Calculated properties

At the DFT-r2SCAN level, a Ga atom (bonded to 4 O; to 5 O without the defect; 3.74 Å from the defect) at an O vacancy holding one H (charge +1; as H on metal; the missing O was bonded to 3 Ga; nearest metals Ga at 1.8 Å, Ga at 2.3 Å, Ga at 3.1 Å, Zn at 3.1 Å and Ga at 3.5 Å) in amorphous Ga-Zn oxide (Ga:Zn = 5:1) (remark: not checked against measurements; a learned potential made the glass; without the cell's charged background, about 0.2 eV higher per unit of positive charge; with the core hole its sign may differ) shows an initial-state Ga 1s binding-energy shift (relative to its element's mean in the defect-free film) of 0.15 eV and an initial-state Ga 1s binding-energy shift (relative to the same atom without the defect) of 0.21 eV.
At the DFT-r2SCAN level, a Ga atom (bonded to 5 O; 3.27 Å from the defect) at interstitial H (charge +1; as a hydroxyl; nearest metals In at 2.6 Å, In at 2.8 Å, In at 2.8 Å, Ga at 3.3 Å and In at 3.6 Å) in amorphous In-Ga oxide (In:Ga = 2:1) (remark: not checked against measurements; a learned potential made the glass; without the cell's charged background, about 0.2 eV higher per unit of positive charge; with the core hole its sign may differ) shows an initial-state Ga 1s binding-energy shift (relative to its element's mean in the defect-free film) of -0.39 eV and an initial-state Ga 1s binding-energy shift (relative to the same atom without the defect) of -0.10 eV.
At the DFT-r2SCAN level, a Ga atom (bonded to 4 O; 3.69 Å from the defect) at an O vacancy (charge 0; the missing O was bonded to 3 Ga; nearest metals Ga at 1.4 Å, Ga at 1.7 Å, Ga at 2.8 Å, Ga at 3.1 Å and Ga at 3.3 Å) in amorphous In-Ga oxide (In:Ga = 1:5) (remark: not checked against measurements; a learned potential made the glass; includes a lasting rearrangement of the glass; with the core hole its sign may differ) shows an initial-state Ga 1s binding-energy shift (relative to its element's mean in the defect-free film) of 0.03 eV and an initial-state Ga 1s binding-energy shift (relative to the same atom without the defect) of -0.12 eV.
At the DFT-r2SCAN level, a Ga atom (bonded to 4 O; 3.20 Å from the defect) at an O vacancy (charge 0; the missing O was bonded to 2 Ga and 1 Zn; nearest metals Ga at 1.5 Å, Ga at 1.6 Å, Zn at 2.4 Å, Zn at 3.1 Å and Ga at 3.2 Å) in non-crystalline Ga-Zn oxide of metal composition Ga:Zn = 2:1 (remark: not checked against measurements; a learned potential made the glass; with the core hole its sign may differ) shows an initial-state Ga 1s binding-energy shift (relative to its element's mean in the defect-free film) of 0.33 eV and an initial-state Ga 1s binding-energy shift (relative to the same atom without the defect) of -0.03 eV.